Computed values

When RbH2SBr in Pmma is calculated with r²SCAN+rVV10, the electrons per atom (filled shells, Rb 4p) is 6.0, the band centre from the valence band top (filled shells, Rb 4p) is -9.13 eV, the electrons per atom (filled shells, H 1s) is 0.6, the band centre from the valence band top (filled shells, H 1s) is -4.75 eV, the electrons per atom (filled shells, S 3p) is 4.5 and the electrons per atom (filled shells, Br 4p) is 5.7.
We ran r²SCAN+rVV10 on La6BiAs3P2 in C2/m and found that its electrons per atom (filled shells, La 5d) is 1.9, its electrons per atom (filled shells, La 4f) is 0.2, its band centre from the Fermi level (filled shells, La 4f) is -1.25 eV, its electrons per atom (filled shells, Bi 6s) is 1.6, its band centre from the Fermi level (filled shells, Bi 6s) is -10.00 eV and its electrons per atom (filled shells, Bi 6p) is 3.7.
When CsInP in C2/m is calculated with r²SCAN+rVV10, the electrons per atom (filled shells, Cs 5p) is 5.9, the band centre from the valence band top (filled shells, Cs 5p) is -9.77 eV, the electrons per atom (filled shells, In 5s) is 1.1, the band centre from the valence band top (filled shells, In 5s) is -5.60 eV, the electrons per atom (filled shells, In 5p) is 1.9 and the electrons per atom (filled shells, P 3p) is 4.1.
We ran DFT-r2SCAN on MoFe2B4 in Immm and found that its electrons per atom (filled shells, Mo 4d) is 5.1, its band centre from the Fermi level (filled shells, Mo 4d) is -4.48 eV, its electrons per atom (filled shells, Fe 3d) is 6.7, its band centre from the Fermi level (filled shells, Fe 3d) is -2.85 eV, its electrons per atom (filled shells, B 2p) is 2.6 and its band centre from the Fermi level (filled shells, B 2p) is -5.96 eV.
We ran DFT-r2SCAN on ZrRh2IrB in P4/mmm and found that its electrons per atom (filled shells, B 2p) is 2.5 and its band centre from the Fermi level (filled shells, B 2p) is -5.65 eV.
We ran DFT-r2SCAN on LiPu4Tl5 in P4/mmm and found that its electrons per atom (filled shells, Tl 6p) is 1.8 and its band centre from the Fermi level (filled shells, Tl 6p) is -1.91 eV.
When Li2Pb3Br8 in C2/m is calculated with r²SCAN+rVV10, the electrons per atom (filled shells, Pb 6s) is 2.0, the band centre from the valence band top (filled shells, Pb 6s) is -6.43 eV, the electrons per atom (filled shells, Pb 6p) is 1.4, the electrons per atom (filled shells, Br 4p) is 5.5 and the band centre from the valence band top (filled shells, Br 4p) is -1.70 eV.
We ran DFT-r2SCAN on K3LiIrO4 in C2/c and found that its electrons per atom (filled shells, K 3p) is 5.9, its band centre from the valence band top (filled shells, K 3p) is -13.55 eV, its electrons per atom (filled shells, Ir 5d) is 6.6, its band centre from the valence band top (filled shells, Ir 5d) is -3.75 eV, its electrons per atom (filled shells, O 2p) is 5.1 and its band centre from the valence band top (filled shells, O 2p) is -2.95 eV.
When BiFeO4 in I41/a is calculated with r²SCAN+U, the electrons per atom (filled shells, Bi 6s) is 1.1, the band centre from the valence band top (filled shells, Bi 6s) is -9.06 eV, the electrons per atom (filled shells, Bi 6p) is 1.1, the band centre from the valence band top (filled shells, Bi 6p) is -4.24 eV, the electrons per atom (filled shells, Fe 3d) is 5.7 and the band centre from the valence band top (filled shells, Fe 3d) is -5.19 eV.
We ran r²SCAN+rVV10 on C17H19NO3 in P21 and found that its electrons per atom (filled shells, C 2p) is 2.7, its band centre from the valence band top (filled shells, C 2p) is -5.36 eV, its electrons per atom (filled shells, H 1s) is 0.6, its band centre from the valence band top (filled shells, H 1s) is -6.02 eV, its electrons per atom (filled shells, O 2p) is 4.5 and its band centre from the valence band top (filled shells, O 2p) is -4.08 eV.
We ran DFT-r2SCAN on Nb4ZnGaC2 in P-6m2 and found that its electrons per atom (filled shells, Nb 4d) is 4.2, its band centre from the Fermi level (filled shells, Nb 4d) is -3.10 eV, its electrons per atom (filled shells, Zn 3d) is 9.9, its band centre from the Fermi level (filled shells, Zn 3d) is -6.90 eV, its electrons per atom (filled shells, Ga 4s) is 1.1 and its band centre from the Fermi level (filled shells, Ga 4s) is -6.52 eV.
We ran DFT-r2SCAN on Ti2RhPd in P4/mmm and found that its electrons per atom (filled shells, Ti 3d) is 2.8, its band centre from the Fermi level (filled shells, Ti 3d) is -2.06 eV, its electrons per atom (filled shells, Rh 4d) is 8.3, its band centre from the Fermi level (filled shells, Rh 4d) is -3.33 eV, its electrons per atom (filled shells, Pd 4d) is 9.2 and its band centre from the Fermi level (filled shells, Pd 4d) is -3.80 eV.
When LaMg2Ni2 in I4/mmm is calculated with DFT-r2SCAN, the electrons per atom (filled shells, La 5d) is 2.5, the band centre from the Fermi level (filled shells, La 5d) is -2.22 eV, the electrons per atom (filled shells, La 4f) is 0.2, the band centre from the Fermi level (filled shells, La 4f) is -1.54 eV, the electrons per atom (filled shells, Ni 3d) is 9.0 and the band centre from the Fermi level (filled shells, Ni 3d) is -1.69 eV.
When Ca2Sc4P3O2 in I4/mmm is calculated with DFT-r2SCAN, the electrons per atom (filled shells, Sc 3d) is 1.8, the band centre from the Fermi level (filled shells, Sc 3d) is -3.37 eV, the electrons per atom (filled shells, P 3p) is 4.4, the band centre from the Fermi level (filled shells, P 3p) is -3.63 eV, the electrons per atom (filled shells, O 2p) is 5.0 and the band centre from the Fermi level (filled shells, O 2p) is -6.46 eV.
When Ba2InSbO in P21/m is calculated with r²SCAN+rVV10, the electrons per atom (filled shells, Ba 5p) is 5.9, the band centre from the valence band top (filled shells, Ba 5p) is -13.68 eV, the electrons per atom (filled shells, In 5s) is 1.4, the band centre from the valence band top (filled shells, In 5s) is -4.79 eV, the electrons per atom (filled shells, In 5p) is 1.8 and the band centre from the valence band top (filled shells, In 5p) is -2.46 eV.
When BaTl4 in C2/m is calculated with DFT-r2SCAN, the electrons per atom (filled shells, Ba 5p) is 5.9, the band centre from the Fermi level (filled shells, Ba 5p) is -14.51 eV, the electrons per atom (filled shells, Tl 6s) is 1.5, the band centre from the Fermi level (filled shells, Tl 6s) is -6.26 eV, the electrons per atom (filled shells, Tl 6p) is 1.9 and the band centre from the Fermi level (filled shells, Tl 6p) is -2.69 eV.
We ran DFT-r2SCAN on V3WMo in C2/m and found that its electrons per atom (filled shells, V 3d) is 3.9, its band centre from the Fermi level (filled shells, V 3d) is -1.49 eV, its electrons per atom (filled shells, W 5d) is 5.1, its band centre from the Fermi level (filled shells, W 5d) is -2.18 eV, its electrons per atom (filled shells, Mo 4d) is 5.4 and its band centre from the Fermi level (filled shells, Mo 4d) is -2.19 eV.
When BaSr2MgO in P4/mmm is calculated with r²SCAN+rVV10, the electrons per atom (filled shells, Ba 5p) is 5.9, the band centre from the Fermi level (filled shells, Ba 5p) is -14.10 eV, the electrons per atom (filled shells, O 2p) is 5.4 and the band centre from the Fermi level (filled shells, O 2p) is -3.85 eV.
When LaMg8Cu4 in I4/mmm is calculated with DFT-r2SCAN, the electrons per atom (filled shells, La 5d) is 3.3, the band centre from the Fermi level (filled shells, La 5d) is -1.39 eV, the electrons per atom (filled shells, La 4f) is 0.1, the band centre from the Fermi level (filled shells, La 4f) is -1.27 eV, the electrons per atom (filled shells, Cu 3d) is 9.8 and the band centre from the Fermi level (filled shells, Cu 3d) is -2.97 eV.
When KMoO(P2O7) in P21/c is calculated with r²SCAN+U, the electrons per atom (filled shells, O 2p) is 5.0 and the band centre from the valence band top (filled shells, O 2p) is -3.70 eV.
When Y2AlVO6 in P21/c is calculated with r²SCAN+U, the electrons per atom (filled shells, O 2p) is 5.0 and the band centre from the valence band top (filled shells, O 2p) is -4.08 eV.
When C18H14BrNO2 in P-1 is calculated with r²SCAN+rVV10, the electrons per atom (filled shells, N 2p) is 3.6, the band centre from the valence band top (filled shells, N 2p) is -4.08 eV, the electrons per atom (filled shells, Br 4p) is 5.0 and the band centre from the valence band top (filled shells, Br 4p) is -3.27 eV.
When NbPd2 in Immm is calculated with DFT-r2SCAN, the electrons per atom (filled shells, Nb 4d) is 4.1, the band centre from the Fermi level (filled shells, Nb 4d) is -2.51 eV, the electrons per atom (filled shells, Pd 4d) is 9.2 and the band centre from the Fermi level (filled shells, Pd 4d) is -3.44 eV.
When Sr6CuAg3 in P21/m is calculated with DFT-r2SCAN, the electrons per atom (filled shells, Cu 3d) is 9.9, the band centre from the Fermi level (filled shells, Cu 3d) is -2.75 eV, the electrons per atom (filled shells, Ag 4d) is 9.9 and the band centre from the Fermi level (filled shells, Ag 4d) is -5.08 eV.